We ran r2SCAN on an O atom (neighbours Ga at 1.81 Å (which has 4 O), Zn at 1.90 Å (4 O), In at 2.08 Å (4 O); 2.91 Å from the defect) at interstitial H (charge -1; as H on metal; nearest metals In at 1.8 Å, Ga at 2.7 Å, Zn at 2.9 Å, Ga at 2.9 Å and In at 2.9 Å) in InGaZnO4 (amorphous, quench rate = 3 K/ps) (remark: such values missed their lab check; a learned potential made the glass; usually not the lowest form at this charge; includes a lasting rearrangement of the glass) and found that its nuclear quadrupole coupling constant C_Q of ¹⁷O is 4.81 MHz and its η (EFG) is 0.69.